Computed values

## Si on C's site near the interface of nitrided SiO2 on the polar faces of 4H-SiC, 3.1 Å into the 4H-SiC from interface 2, the C face, (000-1), of 4H-SiC against nitrided SiO2, at a site bonded to 4 Si
HISS results
remark: one site in one model; not converged with the cell's size; the same calculation in HSE06 missed its lab check
U_eff (q = 0): 2.84 eV